First-principles data

- MgO, N–Li defect pair (N_{O}–Li_{Mg}), charge -1, spin 1/2, about C4v symmetry, nucleus: Mg with 5 O at 2.08 to 2.15 Å and 1 N at 2.10 Å, 2.1 Å from the atom with the most spin, mean of 4 alike: hybrid DFT (HSE06) (remark: the isotropic part lacks core polarization) principal value of A(²⁵Mg) with the lowest magnitude 3.31 MHz, ²⁵Mg principal hyperfine coupling constant of intermediate magnitude 3.84 MHz, largest-magnitude principal value of the ²⁵Mg hyperfine tensor 3.95 MHz